Simulation summary

1. NbMnAs [#189]: r²SCAN (remark: not the ground state; doubtful; without LO-TO splitting) top optical phonon 302 cm⁻¹
2. WMo₆ [#139]: EAM (force field) (remark: without LO-TO splitting) top optical phonon 247 cm⁻¹
3. Rb2AgRhCl6 [Fm-3m]: PET-OMat-S (machine-learned potential) (remark: without LO-TO splitting) top optical phonon 296 cm⁻¹
4. GaAl₄N₂As₃ [#160]: PET-OMAD-S (machine-learned potential) (remark: without LO-TO splitting) top optical phonon 701 cm⁻¹
5. TiVZn4 [P4/mmm]: PBEsol (remark: without LO-TO splitting) top optical phonon 270 cm⁻¹
6. BaZnTiSe₄ [#125]: PET-OMat-S (machine-learned potential) (remark: without LO-TO splitting) top optical phonon 338 cm⁻¹
7. BaPdNiGa [R3m]: MACE-MPA-0 (machine-learned potential) (remark: without LO-TO splitting) top optical phonon 184 cm⁻¹
8. IrCo₄Pt [#164]: r²SCAN (remark: without LO-TO splitting) top optical phonon 273 cm⁻¹
9. CaCuBi [#62]: PBEsol (remark: without LO-TO splitting) top optical phonon 209 cm⁻¹
10. RhCu₄Al₅ [#83]: PET-MAD-S 1.6 (machine-learned potential) (remark: without LO-TO splitting) top optical phonon 351 cm⁻¹
11. Ni₃Cu₂Al₅ [#65]: PBEsol (remark: without LO-TO splitting) top optical phonon 349 cm⁻¹
12. Fe₅Pt₅Pd₂ [#12]: EAM (force field) (remark: without LO-TO splitting) top optical phonon 247 cm⁻¹
13. Hf₃Zr₂Mn [#65]: PBEsol (remark: without LO-TO splitting) top optical phonon 247 cm⁻¹
14. SrZn₂GeSi [#107]: PET-OMAD-S (machine-learned potential) (remark: without LO-TO splitting) top optical phonon 331 cm⁻¹
15. TiIrP [#189]: PBEsol (remark: without LO-TO splitting) top optical phonon 424 cm⁻¹
16. RuRh2Pd [R-3m]: PBEsol (remark: without LO-TO splitting) top optical phonon 251 cm⁻¹
17. AlVO4 [Cmcm]: PET-OMat-S (machine-learned potential) (remark: without LO-TO splitting) top optical phonon 946 cm⁻¹
18. MnCo₅Zn₂ [#139]: SevenNet-l3i5 (machine-learned potential) (remark: without LO-TO splitting) top optical phonon 230 cm⁻¹
19. PtPd₃Au₂ [#123]: MACE-MPA-0 (machine-learned potential) (remark: without LO-TO splitting) top optical phonon 175 cm⁻¹
20. NbMo [#221]: PBEsol (remark: without LO-TO splitting) top optical phonon 258 cm⁻¹
21. Pd₅Cu₂Sb [#139]: SevenNet-0 (machine-learned potential) (remark: doubtful: it relaxed to a cell whose proportions differ from the given one's by over 8%; without LO-TO splitting) top optical phonon 187 cm⁻¹
22. TaGaOCl₄ [#5]: rVV10 (remark: without LO-TO splitting) top optical phonon 511 cm⁻¹
23. Ba₂TiSe₄ [#139]: PET-OMat-S (machine-learned potential) (remark: without LO-TO splitting) top optical phonon 192 cm⁻¹
24. NiAuIn₂ [#164]: PBEsol (remark: without LO-TO splitting) top optical phonon 226 cm⁻¹